Calculated properties

| formula | symmetry | system | functional | energy of formation [eV per atom] | measured |
|---|---|---|---|---|---|
| SiS | Pmma, no. 51 | - | r²SCAN | -0.48 | - |
| NbTi2C2N | Immm, no. 71 | - | r²SCAN | -1.19 | - |
| HfK2Te2Cl | P63/mmc, no. 194 | - | r2SCAN+rVV10 | -1.44 | - |
| strontium scandium iridium oxide (Sr3Sc2Ir2O12) | P42/n, no. 86 | - | r²SCAN | -2.41 | - |
| AlGaLiSiSb | R3m, no. 160 | - | r²SCAN | -0.23 | - |
| strontium titanium oxide (Sr2Ti5O12) | Amm2, no. 38 | - | r²SCAN | -3.36 | - |
| Y2AlTeSeBr3Cl2 | Pcc2 | - | r²SCAN | -1.89 | - |
| lithium calcium lanthanum telluride (Li4Ca2LaTe2) | P4/nmm, no. 129 | nonmagnetic calculation | r²SCAN | -0.80 | - |
| copper gold titanium sulfide (Cu2Au2TiS4) | P42/mcm, no. 132 | - | r2SCAN+rVV10 | -0.54 | - |
| Mg5CdS6 | C2/m | - | r²SCAN | -1.51 | - |
| Mg7Ge2Bi2 | Fd-3m, no. 227 | - | HSE06 | -0.24 | - |
| copper zinc silicide (Cu5ZnSi) | P4/mmm, no. 123 | - | r²SCAN | -0.01 | - |
| scandium nitride (Sc8N7) | Fm-3m, no. 225 | - | PBEsol | -1.95 | - |
| Li16O7 | Fm-3m | - | r²SCAN | -1.75 | - |
| NiO2H | Cm, no. 8 | - | r2SCAN+U | -1.00 | NiO2H (phase not stated): formation enthalpy = -391.2 kJ/mol (298 K) |
| Cu2Ga4Bi | I4/mmm | - | PBEsol | -0.03 | - |
| ZnGa2O4 | R-3 | - | r²SCAN | -1.96 | - |
| gadolinium titanium tantalum oxide (GdTiTaO6) | Pna21, no. 33 | - | r2SCAN+U | -3.52 | - |
| ZrW2N4 | P-3m1 | - | r²SCAN | -0.53 | - |
| potassium molybdenum arsenide (KMoAs) | P63/m, no. 176 | - | r²SCAN | -0.37 | - |
| InSeCl | Pnnm, no. 58 | - | HSE06+D3 | -0.92 | - |
| LiBa2GaP2H2 | P-4m2 | - | r²SCAN | -0.86 | - |
| Mg2ScS3 | P-3m1 | - | r2SCAN+rVV10 | -1.79 | - |
| Pb2SrGe2O7 | R-3c, no. 167 | - | r²SCAN | -1.96 | - |